Calculated properties

| Formula | Space group | System | Theory | E_vac − E_VBM [eV] |
|---|---|---|---|---|
| Zr3SSe5 | No. 157 | two-dimensional structure, layer count 1 | r2SCAN-L | 5.89 |
| SrSn2Se3 | Pmc21 | (010) surface, 11.0 Å film | r²SCAN | 4.99 |